Simulation summary

* Cs$_2$KMoBr$_6$ (space group Fm$\bar{3}$m, cubic), constrained to the Cs$_2$KMoCl$_6$ lattice: r2SCAN magnetization M 0.30 μB per atom